First-principles data

Task: estimate the HSE06 hybrid DFT result for a neutral Pd vacancy (11-fold site) in PtPd5As in P4/mmm (28-atom cell).
Answer: density of states N(E) averaged over approximately E_F ± 0.4 eV 0.464 states/eV per atom

Task: estimate the DFT-LDA result for Sn2PbS2Se in Cmc2_1, orthorhombic (remark: doubtful).
Answer: hole effective mass (harmonic mean over directions) 0.351 m0

Q: What does HISS give for GeAsSe in C2/m?
A: The calculated smallest direct gap is 1.632 eV.

Q: What does r²SCAN+rVV10 give for the (100) surface of CoTeO3 in Pnma (12.0 Å film) (remark: not the ground state)?
A: The magnetic moment per atom is 0.60 μ_B/atom.

Q: What does HSE06 hybrid DFT give for CuYSe2(11-20) surface in P3m1, trigonal (8.1 Å film)?
A: The calculated smallest direct gap is 2.613 eV.

Task: estimate the SevenNet-0+D3(BJ) (machine-learned potential) result for Mg5SbZn3S9 in P1, triclinic (close pair).
Answer: pair interaction energy E_int (negative values indicate attraction) 0.035 eV

Q: What does WC give for a (100)-oriented slab of SnAgNi2 (about 9 Å thick ({0001} on the underlying hexagonal axes), with Bi for the outermost Sn)?
A: The density of states N(E) averaged over approximately E_F ± 0.2 eV is 0.649 states/eV per atom.

Q: What does r2SCAN meta-GGA give for Al3ZnCa3Ge2(10-10) surface in P-62m, hexagonal (18.1 Å film)?
A: The mean nearest-neighbor separation is 2.777 Å, the z_max − z_min of the slab's atomic positions is 17.27 Å and the shortest nearest-neighbor distance is 2.614 Å.

Task: estimate the PET-OMat-S (machine-learned potential) result for the (101) surface of Ca5PdAg4 in P4/mmm (3.5 Å film).
Answer: specific surface energy 0.68 J/m²

Q: What does PET-OMat-S (machine-learned potential) give for Co3RhIrRu2 in Pm, monoclinic?
A: The polycrystalline shear wave velocity is 3.252 km/s and the Θ_D (elastic) is 458.0 K.

Q: What does GGA-PBEsol give for CuRaB2O5 in C2, monoclinic?
A: The formation energy is -2.20 eV/atom.

Task: estimate the r²SCAN+SOC result for the point defect Ta_Sc in GaAgSc in P6_3/mmc, hexagonal (1 in 12).
Answer: density of states N(E) averaged over approximately E_F ± 0.4 eV 0.501 states/eV per atom

Q: What does SevenNet-l3i5 (machine-learned potential) give for Cu5Co3 in P2/m, monoclinic?
A: The bulk modulus is 200 GPa.

Q: What does AM05 give for the point defect Ge_Al in aluminum antimonide (AlSb) (1 in 27) (remark: doubtful)?
A: The net spin magnetisation per cell is 0.249 μB and the largest local spin magnetic moment μ_spin is 0.029 μB.

Task: estimate the HSE06+D3(BJ) result for the point defect V_S^{×} (site 7 of 8) in Mo2TiWS8 in P3m1, trigonal (36-atom cell).
Answer: density of states N(E) averaged over approximately E_F ± 0.4 eV 0.102 states/eV per atom

Task: estimate the SOGGA result for Hf substituting for Ti (next to 2 Al and 10 Ti) in Ti8Al in I4/mmm (1 in 24) (remark: doubtful: it includes the strain energy of another functional's geometry).
Answer: ΔE_sub 0.17 eV

Task: estimate the evGW@r²SCAN result for the point defect V_Zn^{×} (site 2 of 3) in Zn3AsCl3 in Pm, monoclinic (28-atom cell).
Answer: calculated largest energy gap near the Fermi level 3.182 eV and calculated gap between the highest occupied and lowest unoccupied levels 3.182 eV

Q: What does r²SCAN+D3(BJ) give for Pt2PdGe in C2/m?
A: The atomic volume is 15.0 Å3/atom.

Task: estimate the r2SCAN meta-GGA result for Ir2Si in Pnma, orthorhombic.
Answer: a 5.280 Å, cell length b 3.984 Å, c-axis lattice parameter 7.669 Å, mass density 16.98 g cm⁻³, mean nearest-neighbor separation 2.422 Å and shortest nearest-neighbor distance 2.407 Å
Measurements on Ir2Si (Pnma) find a density of 17.066 g/cm³ (X-ray).

Task: estimate the r2SCAN meta-GGA result for a neutral H interstitial in TaAu4 in C2/m (30-atom cell).
Answer: density of states N(E) averaged over approximately E_F ± 0.4 eV 0.548 states/eV per atom

Q: What does HSE12 give for InCuPd2Sc4 in R-3m, rhombohedral?
A: The calculated energy gap is 0.00 eV.

Q: What does r2SCAN meta-GGA give for the (0001) facet of dihafnium selenide (Hf2Se) in P6_3/mmc, hexagonal (12.2 Å film)?
A: The work function Φ is 4.15 eV.

Task: estimate the r2SCAN meta-GGA result for CoIrLaO6(11-20) surface in P312, trigonal (10.1 Å film) (remark: doubtful).
Answer: IP 6.00 eV

Q: What does BEEF-vdW give for the point defect H_O (4-fold site) in hafnia (HfO2) in Pca2_1, orthorhombic (12.5% H)?
A: The net spin magnetisation per cell is 1 μB and the largest local spin magnetic moment μ_spin is 0.202 μB.

Task: estimate the HSEsol result for a neutral Co vacancy in a sheet of AgCoCl3 (20-atom cell) (remark: not the ground state; doubtful).
Answer: IP 7.46 eV

Q: What does GGA-PBEsol give for the point defect Au_Zn (site 3 of 5) in InZn15 in P-6m2, hexagonal (1 in 45)?
A: The density of states N(E) averaged over approximately E_F ± 0.4 eV is 0.218 states/eV per atom.

Q: What does r2SCAN meta-GGA give for the (100) surface of YRhBi2 in P4/nmm (11.3 Å film)?
A: The mean nearest-neighbor separation is 2.886 Å, the z_max − z_min of the slab's atomic positions is 9.916 Å and the shortest nearest-neighbor distance is 2.637 Å.

Q: What does rev-vdW-DF2 give for an atomically thin sheet of NbO2I in Pnma, orthorhombic (2 layers)?
A: The IP is 5.77 eV.

Q: What does r²SCAN+rVV10 give for NiPt3Fe8 in Pmmm, orthorhombic?
A: The density of states N(E) averaged over approximately E_F ± 0.4 eV is 0.648 states/eV per atom, the DOS spin polarization near E_F is -64.00 % and the largest local spin magnetic moment μ_spin is 3.181 μB.

Task: estimate the GGA-PBEsol result for Li3PrSb2 in P-3m1.
Answer: density of states N(E) averaged over approximately E_F ± 0.4 eV 0.975 states/eV per atom, DOS spin polarization near E_F 93.75 % and largest local spin magnetic moment μ_spin 2.096 μB

Q: What does GGA-PBEsol give for Ca3Sr2Ba in P4/mmm, tetragonal?
A: The wavenumber of the lowest-lying optical phonon at the Brillouin zone centre (negative if imaginary) is 52.99 cm-1.

Q: What does SevenNet-l3i5 (machine-learned potential) give for a neutral Pd vacancy (site 3 of 4) in V2Pd9Bi in P4/mmm (24-atom cell, from the pure elements)?
A: The formation energy is 1.55 eV.